gallium nitride (GaN), Ta-for-Ga substitution, charge +1, spin 1/2, about Cs symmetry, nucleus: Ga with 4 N at 1.92 to 1.96 Å, 3.27 Å from the atom with the most spin, mean of 2 alike by HSE06 hybrid DFT (remark: the isotropic part lacks core polarization) => isotropic ⁶⁹Ga hyperfine coupling a 132 MHz, axial ⁶⁹Ga hyperfine coupling b (A∥ = a + 2b) 5.24 MHz
non-crystalline In-Zn oxide of metal composition In:Zn = 1:3, O atom (bonded to 1 In and 3 Zn; 3.04 Å from the defect) at an O vacancy (charge +2; the missing O was bonded to 2 In and 2 Zn; nearest metals Zn at 2.3 Å, Zn at 2.4 Å, In at 2.5 Å, In at 2.6 Å and Zn at 2.9 Å) by r2SCAN meta-GGA (remark: not checked against measurements; a learned potential made the glass; without the cell's charged background, about 0.2 eV higher per unit of positive charge; with the core hole its sign may differ) => initial-state O 1s binding-energy shift (relative to its element's mean in the defect-free film) 0.74 eV, initial-state O 1s binding-energy shift (relative to the same atom without the defect) 0.32 eV
non-crystalline In-Zn oxide of metal composition In:Zn = 1:2, O atom (bonded to 1 In and 3 Zn; 3.34 Å from the defect) at an O vacancy holding two H (charge +2; as one H on metal and a hydroxyl; the missing O was bonded to 2 In and 1 Zn; nearest metals Zn at 1.9 Å, In at 2.0 Å, In at 2.0 Å, In at 3.2 Å and Zn at 3.9 Å) by r2SCAN meta-GGA (remark: such values missed their lab check; a learned potential made the glass; the sign means little, as η is near 1) => quadrupole coupling C_Q of ¹⁷O 1.82 MHz, field-gradient asymmetry η 0.99
NH2/OH/NH-terminated a-Si2N2O (1.7, 3.4 and 3.4 groups/nm², respectively), etch step (*N)(*O)2SiF + HF(g) → (*N)(*O)SiF2 + *OH (HF breaking the Si-O back bond), reacting Si with initial Si–F 1.59 Å, Si–O 1.62 and 1.62 Å and Si–N 1.70 Å, 1.62 Å bond cleaved, 1.18 nm² supercell by r2SCAN+rVV10 (remark: not checked against measurements; one patch of a glass that a learned potential made; one site of one small amorphous model; the surface is metastable, as it has a lower form) => adsorption energy before reaction (negative if bound) -0.83 eV, reaction energy (from the separated reactants to the product, at the best site found) -0.51 eV